Calculated properties

Within RPBE//r2SCAN+rVV10, the reaction Si-H* + HfBr4 → Si-HfBr3* + HBr (ligand exchange on a hydrogen-ended surface) on H-covered Si(100)-(2×1) at 1 ML (one H per dimer atom) (in-plane supercell area 1.18 nm²) (remark: not checked against measurements) is found to have an activation barrier (from the adsorbed state) of 1.84 eV, a transition-state energy (relative to the separated reactants) of 2.36 eV, a reverse barrier (from the adsorbed products) of 0.20 eV and an overall barrier (largest rise from any state to a later one, desorption included) of 2.36 eV.
Within r2SCAN, bcc-W(110)/O/bcc-W(110) with an interfacial O areal density of 7 nm⁻² (lower layer first, close-packed rows parallel) (remark: an idealized interface) is found to have a mean Bader charge of the interlayer's O atoms of -1.20 e and a shortest O-W distance of 2.01 Å.